Simulation summary

When SrCa5Zn6 [Cmmm] is calculated with DFT-r2SCAN, the maximum ρλ over the transport axes is 15.5 ×10⁻¹⁶ Ω m².
When ordered Sr0.375Ca0.625 [R-3m] is calculated with DFT-r2SCAN, the maximum ρλ over the transport axes is 50.1 ×10⁻¹⁶ Ω m² and the spin polarisation of the current is -15 %.
We ran DFT-r2SCAN on Ca2YSnN [P4/mmm] and found that its maximum ρλ over the transport axes is 290 ×10⁻¹⁶ Ω m².
When MnIrSb6 [C2/m] is calculated with r2SCAN+rVV10, the maximum ρλ over the transport axes is 48.3 ×10⁻¹⁶ Ω m².
When Ag3Au3Zn10 [P-62m] is calculated with DFT-r2SCAN, the maximum ρλ over the transport axes is 19.6 ×10⁻¹⁶ Ω m².
We ran DFT-r2SCAN on Mg2NiZn2 [C2/c] and found that its maximum ρλ over the transport axes is 16.1 ×10⁻¹⁶ Ω m².
When La5GaTe4 [I4/m] is calculated with r2SCAN+rVV10, the maximum ρλ over the transport axes is 32.1 ×10⁻¹⁶ Ω m².
We ran DFT-r2SCAN on Ba2PtAu3Ga4 [P-4m2] and found that its maximum ρλ over the transport axes is 32.0 ×10⁻¹⁶ Ω m².
We ran DFT-r2SCAN on BaIr2GeB [I4mm] and found that its maximum ρλ over the transport axes is 29.3 ×10⁻¹⁶ Ω m².
We ran DFT-r2SCAN on Nb5Si [Cmmm] and found that its maximum ρλ over the transport axes is 16.5 ×10⁻¹⁶ Ω m².
We ran DFT-r2SCAN on ScWB4 [Immm] and found that its maximum ρλ over the transport axes is 13.6 ×10⁻¹⁶ Ω m².
When SrPd2Sb [R-3m] is calculated with DFT-r2SCAN, the maximum ρλ over the transport axes is 111 ×10⁻¹⁶ Ω m².